Calculated properties

| Compound | Symmetry | Case | Method | Remark | Result |
|---|---|---|---|---|---|
| Ga$_{8}$As$_{7}$N | F$\bar{4}$3m | (100)-oriented surface, a half-occupied layer of Ga termination above 2 Ga and As$_{3}$N and, on the other side, a half-occupied layer of Ga termination above 4 As | r2SCAN | - | average surface energy 0.97 J/m²; average isotropic surface stress (positive = tensile) 0.1 N/m |
| AuP$_{10}$ | P$\bar{1}$ | (100)-oriented surface, 2 P termination above 2 P and AuP, from the bulk band edges | r²SCAN+rVV10 | - | E$_{vac}$ − E$_{VBM}$ 4.98 eV |
| Cd$_{x}$Zn$_{1-x}$Te (x = 0.743) | F$\bar{4}$3m | substitutionally disordered alloy | HSE06 | - | computed fundamental gap including spin–orbit effects 1.45 eV; computed band-gap bowing 0.27 eV |
| bixbyite indium(III) oxide | Ia$\bar{3}$ | C$_\text{O}$-Ti$_\text{In}$ complex | PBE0 | the host may rearrange around C_O–Ti_In(+5); C_O–Ti_In(+5) may not be converged; the host may rearrange around C_O(+4) | pair binding energy ((C$_\text{O}$–Ti$_\text{In}$)$^{•••••}$ from C$_\text{O}^{••••}$ + Ti$_\text{In}^{•}$, > 0 is attractive) -0.65 eV |
| Co$_{2}$Fe$_{0.75}$Hf$_{0.25}$Al | Fm$\bar{3}$m | substitutionally disordered alloy | r2SCAN | - | V/N 11.9 Å3/atom |
| Sc$_{3}$As$_{2}$S | P$\bar{3}$m1 | (0001)-oriented surface, a half-occupied layer of S termination above Sc | r2SCAN | - | specific surface energy 1.30 J/m² |
| copper chromium selenophosphate | C2 | - | r²SCAN+rVV10 | - | net moment μ$_{net}$ of the free-standing layer 3 μB per formula unit; monolayer thickness between outermost atomic centers 3.26 Å; monolayer strain on release from the crystal 0.0 %; bulk interlayer spacing 6.65 Å; shortest interlayer contact distance d$_{min}$ 3.90 Å |
| CaCu$_{3}$Rh$_{4}$O$_{12}$ | Im$\bar{3}$ | neutral V$_\text{Cu}$ defect, Cu-rich conditions | r2SCAN | Another defect let the crystal relax to a form that is 3 meV per atom lower, so the crystal may be unstable, though in a metal so small a gain may come from the sampling of k-points | formation energy E$_{f}$ 2.81 eV |
| La3ZnGaSe7 | P63 | La vacancy | r²SCAN+rVV10 with HSE06 band edges | - | (+1/−2) CTL above the VBM 0.57 eV; (+1/−2) CTL below the CBM 1.88 eV; (−2/−3) CTL above the VBM 0.90 eV; (−2/−3) CTL below the CBM 1.55 eV |
| beta-gallium(III) oxide | C2/m | C$_\text{O}$-C$_\text{O}$ complex | r2SCAN | C_O–C_O(+4) may not be converged; the host may rearrange around C_O–C_O(+4) | pair binding energy ((C$_\text{O}$–C$_\text{O}$)$^{••••}$ from C$_\text{O}^{×}$ + C$_\text{O}^{••••}$, > 0 is attractive) 2.31 eV |
| monoclinic HfO2 | P21/c | C on O's site next to Mg on Hf's site | r2SCAN | the host may rearrange around C_O–Mg_Hf(+4); C_O–Mg_Hf(+4) may not be converged | metastable (+4/+3) CTL above the VBM 2.50 eV |
| Ag$_{10}$Si$_{3}$S$_{11}$ | P$\bar{1}$ | Cl$_\text{S}$ defect, Wyckoff position 2i (0.47, 0.5, 0.16) | r²SCAN with HSE06 band edges | - | (+1/−1) CTL above the VBM 1.68 eV; (+1/−1) CTL below the CBM 0.33 eV |
| SZO | Pnma | - | r²SCAN with HSE06 band edges | - | E$_{C}$ − E$_{F}$ at the n-type dopability limit -0.36 eV |
| CaCuSF | P4/nmm | F$_\text{S}$ defect, Δμ at the growth limit of lowest defect ΔH$_{f}$ | r²SCAN with HSE06 band edges | further charges may be stable | E$_{form}$ (E$_{F}$ at midgap) 2.50 eV |
| Cu$_{2}$ScInO$_{4}$ | P$\bar{3}$m1 | H$_\text{i}$ defect | r²SCAN with HSE06 band edges | - | (+1/0) CTL above the VBM 1.14 eV; (+1/0) CTL below the CBM 0.97 eV |
| full-Heusler Ru$_{2}$TiGe | - | (100)-oriented surface, TiGe termination above 2 Ru | r2SCAN | - | work function 3.61 eV |